DFT results

With PBEsol, we obtain for Ti4C3As [P63/mmc] a bulk modulus of 213 GPa.
With PET-OMAD-S (machine-learned potential), we obtain for tetragonal ZrPt5Zn4 [#123] a bulk modulus of 180 GPa.
With MACE-MPA-0 (machine-learned potential), we obtain for Ir2ZnAl [P4/mmm] a bulk modulus of 233 GPa.
With PET-MAD-S 1.6 (machine-learned potential), we obtain for CaPd4Ga2Al [R-3m] a bulk modulus of 86 GPa.
Calculations on trigonal TlCdSbBr6 [#149] with PBEsol yield a bulk modulus of 16 GPa.
With PET-MAD-S 1.6 (machine-learned potential), we obtain for La2Ta4Si3GeC2 [I4mm] a bulk modulus of 138 GPa.
Calculations on tetragonal K2AsOF5 [#107] with PBEsol yield a bulk modulus of 20 GPa.
With MACE-MPA-0 (machine-learned potential), we obtain for hexagonal Hf3Zr3MnSn2 [#189] a bulk modulus of 99 GPa.
With r2SCAN, we obtain for PtS [Fm-3m] a bulk modulus of 168 GPa.
With MACE-MPA-0 (machine-learned potential), we obtain for triclinic InGa2BNP3 [#1] a bulk modulus of 77 GPa.
With SevenNet-l3i5 (machine-learned potential), we obtain for tetragonal MnCu3Al4 [#123] a bulk modulus of 129 GPa.
Calculations on Cd2ZnO3 [Imm2] with LDA yield a bulk modulus of 133 GPa.
With PBEsol, we obtain for cubic PtNiAl2 [#225] a bulk modulus of 187 GPa.
Calculations on monoclinic ordered Sr2Si0.5Ge0.5O4 [#7] with SevenNet-0+D3(BJ) (machine-learned potential) yield a bulk modulus of 85 GPa.
Calculations on triclinic LaPd8In2 [#2] with PET-OMat-S (machine-learned potential) yield a bulk modulus of 115 GPa.
Calculations on cubic PdNi4In [#216] with HSE06 yield a bulk modulus of 176 GPa.
Calculations on orthorhombic ordered Sn0.125Si0.875C [#25] with GFN1-xTB (tight binding) yield a bulk modulus of 198 GPa.
Calculations on Ga3Al2P3Sb2 [R3m] with PET-OMAD-S (machine-learned potential) yield a bulk modulus of 65 GPa.
With r2SCAN, we obtain for orthorhombic Y2SeSTe [#44] a bulk modulus of 46 GPa.
Calculations on CrAg8 [I4/mmm] with PET-OMat-S (machine-learned potential) yield a bulk modulus of 84 GPa.
With PET-OMat-S (machine-learned potential), we obtain for Ca4Ag3PdZn2 [C2] a bulk modulus of 46 GPa.
Calculations on Y6PbGeC2 [Fm-3m] with r2SCAN yield a bulk modulus of 85 GPa.
With PET-OMat-S (machine-learned potential), we obtain for rhombohedral InNiO3 [#161] a bulk modulus of 130 GPa.
With PBEsol, we obtain for cubic MgAuSb [#216] a bulk modulus of 80 GPa.